DFT results

4H-SiC [P6₃mc], nitrogen substituting for carbon adjacent to a carbon monovacancy, 4H polytype, charge 0, spin 1/2, on the hexagonal site of C and the quasi-cubic site of C, about Cs symmetry, nucleus: C with 4 Si at 1.87 to 1.90 Å, 1.88 Å from the atom with the most spin, mean of 2 alike by DD-PBE0 on HSE06 geometries => isotropic ¹³C hyperfine coupling a 21.1 MHz, axial ¹³C hyperfine coupling b (A∥ = a + 2b) 7.30 MHz, net spin on the atom (in its Voronoi cell) 0.067 electrons